Computed values

| Compound | Case | Functional | Remark | Result |
|---|---|---|---|---|
| reaction Rh(acac)(cod)* → Rh(acac)* + cod* on Rh(111) precovered with 11.4 Al per nm² | 1.57 nm² cell, acac: acetylacetonate, cod: 1,5-cyclooctadiene | optB88-vdW//rev-vdW-DF2 | the same calculation in rev-vdW-DF2 missed its lab check on clean surfaces' barriers; a bond is so stretched that an adsorbate may be little more than its pieces; the layer has a lower arrangement that the search missed; the barrier may be far too high, as the path may not begin at the reactant's lowest pose; the saddle has no imaginary mode on a rigid slab; the surface itself rearranges; the search may have missed a lower arrangement of the layer | reaction barrier measured from the adsorbed reactant 1.18 eV |
| pristine Si₀.₅Ge₀.₅(100) with buckled dimers in a p(2×2) arrangement | Ta atom (bonded to 5 Cl, and to Ge of the surface) of intact adsorbed TaCl5, coverage = 0.82/nm2 | HSE06 ΔSCF on r²SCAN+rVV10 geometries | not checked against measurements; one random arrangement of the alloy; partly dissociated, with a bond stretched by over 18%; less sure, as electrons probably drifted into a level that the hole pulls down; less sure for a transition metal in a compound | Ta 4f7/2 XPS peak shift in binding energy, referenced to Ta with 5 bonded Cl neighbours in TaCl₅ vapour -3.07 eV |
| amorphous Ga-Zn-O with Ga:Zn = 1:5 | O atom (bonded to 4 Zn; to 5 Zn without the defect; 3.06 Å from the defect) at interstitial H (charge -1; as a hydroxyl; nearest metals Zn at 2.5 Å, Zn at 2.6 Å, Zn at 2.7 Å, Zn at 2.8 Å and Zn at 2.9 Å) | DFT (r2SCAN) | not checked against measurements; a learned potential made the glass; metals trap two of the electrons, and in HSE06 such forms are almost never as stable as charge +1; includes a lasting rearrangement of the glass; without the cell's charged background, about 0.2 eV higher per unit of positive charge; with the core hole its sign may differ | initial-state O 1s core-level binding energy shift relative to the O average in the defect-free film 0.33 eV; initial-state chemical shift of the O 1s XPS binding energy from the same atom's defect-free value 0.15 eV |
| (0001) surface of β-Si₃N₄ with 6.0 NH₂ nm⁻² and 6.0 NH nm⁻² | etch step (*N)2(*NH)Si(NH2) + HF(g) + H2O(g) → (*N)2SiF(NH2)···*NH2 + H2O(g) (HF adding across the Si-N back bond (to *NH), with H2O as the proton's relay), simulation cell with a 1.50 nm² cross-section parallel to the surface | ωB97M-V//r²SCAN+rVV10 | r2SCAN+rVV10 missed its lab check on barriers; a lower path may exist | activation barrier relative to the adsorbed state 1.42 eV; relative energy of the transition state, with the separated reactants as zero 0.12 eV; barrier for the reverse step, starting from an intermediate 0.69 eV |